First-principles data

| compound | space group | system | functional | remark | result |
|---|---|---|---|---|---|
| cubic HfC | Fm-3m, cubic | Ni_i diffusion | r²SCAN | not checked against measurements | migration barrier (in all three dimensions) 1.24 eV; solution energy at the highest saddle (against bulk Ni) 6.20 eV |
| H loss from cyclo[CCH(O)CH2CH2CHCHCH2CH2]* to the surface, giving cyclo[CCH(O)CH2CH2CCHCH2CH2]* + H*, on Ir(100) | - | - | harmonic transition-state theory on optB88-vdW//rev-vdW-DF2 | the same calculation in rev-vdW-DF2 missed its lab check on barriers | log10 of the forward rate constant in s⁻¹ (200 °C) 12.6; log10 of the forward rate constant in s⁻¹ (300 °C) 12.7; log10 of the forward rate constant in s⁻¹ (400 °C) 12.8; log10 of the backward rate constant in s⁻¹ (300 °C, per site at unit coverages) 7.0 |